Computed values

Compound	Space group	System	Method	Remark	Result
sinoite (N2OSi2)	-	Cr dopant on a Si site, charge +1, spin 1/2, about C1 symmetry, nucleus: Si with 1 O at 1.61 Å and 3 N at 1.71 to 1.76 Å, 2.97 Å from the atom with the most spin	r²SCAN on HSE06 geometries	-	net spin on the atom (in its Voronoi cell) 0.005 electrons
pristine rutile GeO2(110)	-	etch step *GeF + HF(g) → *GeF-F + H (on 1 O) (HF splitting its H-F bond; once the site has reacted with 1 HF), computational cell spanning 1.07 nm² in the surface plane	r²SCAN+rVV10	not checked against measurements; sensitive to the slab's thickness	adsorption energy before reaction (negative if bound) -0.96 eV
O_i defect in amorphous In-Zn oxide, cation ratio In:Zn = 1:2	-	at a site where it rests at charge 0 as a peroxide ion, with O bonded to Zn at 1.97 Å, Zn at 2.08 Å, and O bonded to In at 2.13 Å, In at 2.23 Å, Zn at 2.42 Å	r²SCAN	a learned potential made the glass; not checked against measurements, and a related check on crystals missed; the RPA puts such levels lower in energy; one site in one model; includes a lasting rearrangement of the glass	transition level below conduction band (0/-2) 0.43 eV
gas-phase dissociation Ni(CO)2(NCMe)⁻ → Ni(CO)2⁻ + MeCN	-	NCMe: acetonitrile	ωB97M-V//ωB97X-D3(BJ)	not checked against measurements; the double hybrid and the other functionals disagree; the ion may have a lower form	dissociation energy at 0 K 0.66 eV
Hf	P63/mmc	Cl interstitial migration	r²SCAN	not checked against measurements	migration barrier for diffusion within the (001) plane (without zero-point energy) 2.08 eV; migration barrier for diffusion within the (001) plane (with zero-point energy) 2.05 eV
dissociation of adsorbed SiH(CH3)3 to adsorbed Si(CH3)3 and H on Ir(111) with 3.1 preadsorbed acetylacetonate ligands per nm²	-	1.61 nm² cell, acac: acetylacetonate	rev-vdW-DF2	this method missed its lab check on clean surfaces' barriers; the layer has a lower arrangement that the search missed; the barrier may be too high, as the path starts above the reactants' lowest state; the layer rearranges into a higher form than its reference, and a lower one may exist; the search may have missed a lower arrangement of the layer; the clean surface's value is doubtful; the clean surface's cell may differ in width	energy of the transition state less that on the clean surface, both relative to the gas 0.99 eV
3C-CSi	F-43m	migration of the S_Si–V_Si pair, path: the lowest for long-range travel, charge +1	r²SCAN	not checked against measurements	migration barrier 5.62 eV; migration volume (positive if pressure raises the barrier) 7.5 Å³; slope of the migration barrier with tensile biaxial strain in the (001) plane (minimum over orientations) -281 meV/%; slope of the migration barrier with tensile biaxial strain in the (001) plane (maximum over orientations) 129 meV/%; slope of the migration barrier with tensile strain under uniaxial stress along [110] (minimum over orientations) -168 meV/%; slope of the migration barrier with tensile strain under uniaxial stress along [110] (maximum over orientations) 145 meV/%
amorphous InGaZnO4 with 6.9 OH per nm²	-	gain peak (mostly the O-H stretch of OH bonded to Ga and In) in the infrared difference spectrum (after less before, reacting groups only, field normal to the surface, 20 cm-1 line width) of the step O-H* + O-AlCl2* → (O)2AlCl* + HCl (earlier: AlCl3 monomer binds at O-H and loses Cl as HCl), 1.2 nm² cell	r²SCAN+rVV10	not checked against measurements; one small patch, and a learned potential made the glass; other bonds also changed, which the equation doesn't show; the product may have lower forms	infrared intensity gained (per cell, as that of one line of the same height) 11 km/mol
amorphous HfO2 between Ti3AlC(001) electrodes	-	O vacancy (3.8 Å into the amorphous HfO2 from the electrode's outer plane; nearest its centre are Hf at 2.0 Å, Hf at 2.0 Å and Hf at 2.4 Å) in a stack	PBEsol on r²SCAN geometries	atoms' shifts narrowly missed their lab check; one small model of the interface; the stack's own moments are left out	initial-state O 1s binding-energy shift caused by the defect (one atom 3.6 Å from the defect's centre) -0.05 eV
Al2O3/GaN(0001) stack	-	O atom (bonded to 3 Al at 1.79 to 1.84 Å; 5.2 Å from the defect's centre; 3.1 Å into the amorphous Al2O3 from the interface at the Ga face (0001) of GaN) at an O vacancy (charge +2; 1.1 Å into the amorphous Al2O3 from the interface at the Ga face (0001) of GaN) in a stack	PBEsol ΔSCF on HSE06 geometries	atoms' shifts narrowly missed their lab check; one small model of the interface; the glass has partly ordered; includes a wider rearrangement of the stack	core-level O 1s binding-energy shift (relative to the same atom without the defect) 0.87 eV; initial-state part of the O 1s shift (relative to the same atom without the defect) 0.79 eV; final-state (screening) part of the O 1s shift (relative to the same atom without the defect) 0.08 eV
2H-MoS2 (P63/mmc) with Cl on 6.25% of the S sites (2.3×10²¹ cm⁻³)	-	bulk layered crystal, periodic array of neutral dopants, at the undoped r2SCAN+rVV10 lattice, site symmetry 3m, no spin-orbit coupling	r²SCAN on r²SCAN+rVV10 geometries	not checked against measurements; another form is close in energy, and other methods may prefer it; its carriers are neither clearly free nor bound	shift of the valence band edge on doping (aligned at the host's cores) -0.057 eV; spectral weight kept by the valence band edge 97 %; share of the valence band edge on Cl 0.5 %; spin splitting of the valence band edge (minority minus majority) 0.046 eV; shift of the conduction band edge on doping (aligned at the host's cores) -0.144 eV; spectral weight kept by the conduction band edge 87 %
an extra Rh atom in amorphous SiO2 with one OH group to six Si	-	charge +3, Fermi level at mid-gap, mean over cells' lowest sites	r²SCAN+rVV10 on r²SCAN geometries	not checked against measurements; the glass is a bond-switching model	solution energy (against bulk Rh) 9.48 eV; solution energy (against a free Rh atom) 3.69 eV
gaseous TeH(NiPr2)	-	name: (diisopropylamido)hydridotellurium	binary-encounter-Bethe (BEB) theory on Hartree-Fock orbitals with an ωB97M-V threshold	not checked against measurements	electron-impact ionization rate coefficient (Maxwellian electrons, kT = 2 eV) 1.1e-15 m³/s; electron-impact ionization rate coefficient (Maxwellian electrons, kT = 3 eV) 6.9e-15 m³/s; electron-impact ionization rate coefficient (Maxwellian electrons, kT = 5 eV) 3.8e-14 m³/s; electron-impact ionization rate coefficient (Maxwellian electrons, kT = 10 eV) 1.8e-13 m³/s
amorphous indium gallium zinc oxide with an atomic ratio of In:Ga:Zn = 1:2:1	-	Zn atom (bonded to 5 O; 3.04 Å from the defect) at an O vacancy holding one H (charge +1; as H on metal; the missing O was bonded to 1 In, 1 Ga and 1 Zn; nearest metals Ga at 1.8 Å, Zn at 2.3 Å, In at 2.6 Å, Ga at 3.2 Å and Zn at 3.3 Å)	HSE06 on r²SCAN geometries	such values missed their lab check; a learned potential made the glass	quadrupole coupling C_Q of ⁶⁷Zn 21.4 MHz
elementary step WF6* → WF5* + F* on Si-terminated WSi2(112) (tetragonal phase) at an initial F* coverage of 14.5 nm⁻²	-	1.24 nm² of surface per periodic cell	harmonic transition-state theory on optB88-vdW//rev-vdW-DF2	the same calculation in rev-vdW-DF2 missed its lab check on clean surfaces' barriers; the surface itself rearranges; the layer rearranges into a lower form than its reference; the barrier may be too high, as the path starts above the reactants' lowest state; counts from the reactant's rearranged layer; the top may be too high, as its layer is in a higher form than the reactant's; may include a further rebuilding of the surface; no saddle, and the path may rise further; may be too fast, as any rise to the separated fragments isn't counted	log10 of the forward rate constant in s⁻¹ (200 °C) -0.4; log10 of the forward rate constant in s⁻¹ (300 °C) 2.0; log10 of the forward rate constant in s⁻¹ (400 °C) 3.7
alpha-O2Te	-	Ir dopant on a Te site	r²SCAN	the spin is unsure	unpaired electrons (charge +2) 3; unpaired electrons (charge +1) 2; unpaired electrons (charge 0) 1; unpaired electrons (charge -3) 0.0; unpaired electrons (charge -5) 0.0; local moment on the Ir atom (charge +2, in its PAW sphere) 1.31 μB
CoSi2	Fm-3m	free-standing (110) slab, 1.13 nm thick,, slab of 6 atomic layers, ordered H adlayer (5 atoms/nm²) on the top surface	r²SCAN	not checked against measurements	adsorption energy per H atom (against ½ H2, negative if bound, without zero-point energy) -0.32 eV
hydroxylated monoclinic HfO2(-111), with 2.3 terminal OH, 2.3 bridging OH and 2.3 H2O per nm²	-	reaction O-H* + SiH2(NEt2)2 → O-SiH2(NEt2)* + HNEt2 (first ligand exchange), 1.31 nm² cell	ωB97M-V//r²SCAN+rVV10	not checked against measurements	adsorption energy before reaction (negative if bound) -1.14 eV; reaction energy (from the separated reactants to the separated products, at the best site found) -1.35 eV
otherwise bare InN(10-10)	-	reaction NH3(g) + C2H5* → NH2* + C2H6(g) (exchange with a surface group; the molecule's H atom bonds to the surface group's C atom, and the rest of the molecule stays on the surface) at a surface In atom, H* on an N next to the site, 1.61 nm² cell	RPBE//r²SCAN+rVV10	not checked against measurements; includes a rearrangement after desorption	desorption energy of the gaseous product -0.77 eV
Mn substituting for Sc at the Σ11 (113)[1-10] symmetric tilt grain boundary of L1₂ Al3Sc	-	solute coverage 1.81 atoms/nm²	PBEsol + Landauer transport	the same calculation in r2SCAN missed its lab check on pure metals' clean boundaries; what a magnetic solute adds depends strongly on the functional; may not be converged	specific resistance of one spin channel alone (spin up) 3.48 fΩ m²; specific resistance of one spin channel alone (spin down) 3.29 fΩ m²
HfO2/SiO2/strained-Si0.75Ge0.25(001) stack (Si in-plane lattice parameter)	-	Si atom (bonded to 3 Si at 2.35 to 2.37 Å and 1 Ge at 2.39 Å; 3.9 Å from the defect's centre; 7.3 Å into the Si0.75Ge0.25 from the Si0.75Ge0.25/SiO2 interface at the channel's upper face) at a Si vacancy (charge 0; spin moment 2 μB; 7.3 Å into the Si0.75Ge0.25 from the Si0.75Ge0.25/SiO2 interface at the channel's upper face) in a stack	HSE06 ΔSCF	atoms' shifts narrowly missed their lab check; one small model of the interface; the alloy is an ordered stand-in; the mean of any spin-split line; the frozen core made Si's shifts 12% too large in test molecules	core-level Si 2p binding-energy shift (relative to the same atom without the defect) -0.12 eV
zircon-type HfO4Si	-	complex formed by a P dopant on a Si site and a Si antisite on the Hf site, net charge -1 e	r²SCAN	-	Bader charge of Hf (one atom 3.7 Å from the defect's centre) 2.72 e; Bader charge of O (one atom 3.8 Å from the defect's centre) -1.55 e; Bader charge of Si (one atom 4.0 Å from the defect's centre) 3.19 e; Bader charge of Hf (one atom 4.2 Å from the defect's centre) 2.73 e; Bader charge of Si (one atom 4.4 Å from the defect's centre) 3.18 e
rutile GeO2 (P42/mnm) doped with F on 3.12% of the O sites (2.2×10²¹ cm⁻³)	-	periodic dopants in charge state q = 0, undoped lattice parameters from r2SCAN, w/o SOC	LAK on r²SCAN geometries	the same calculation in HSE06 missed its lab check	computed change in the band gap (undoped host with as many electrons in jellium) 0.006 eV; rise of the absorption edge (undoped host with as many electrons in jellium) 1.858 eV; optical effective mass (undoped host with as many electrons in jellium) 0.551 m_e; unscreened plasma energy (undoped host with as many electrons in jellium) 2.37 eV
amorphous Ga-Zn oxide (Ga:Zn = 2:1)	-	O atom (of a hydroxyl; neighbours Ga at 1.99 Å (which has 5 O), Ga at 2.01 Å (5 O); H at 0.966 Å; 0.97 Å from the defect) at interstitial H (charge -1; as a hydroxyl; nearest metals Ga at 2.5 Å, Ga at 2.5 Å, Ga at 2.6 Å, Ga at 3.0 Å and Ga at 3.1 Å)	r²SCAN ΔSCF	a learned potential made the glass; metals trap two of the electrons; includes a lasting rearrangement of the glass; without the cell's charged background, about 0.2 eV higher per unit of positive charge	core-level O 1s binding-energy shift (relative to its element's mean in the defect-free film) 0.49 eV